Computed values

compound; space group; case; theory; result
Hf2Ni12Si7; P-3; Ge substituting for Si (6-fold site), 1 in 14; hybrid DFT (HSE06); density of states within about 0.4 eV of the Fermi energy 0.349 states/eV per atom
BaIrGa₂(101̄0) surface; #194; 11.1 Å film; DFT (r2SCAN); WF 3.1 eV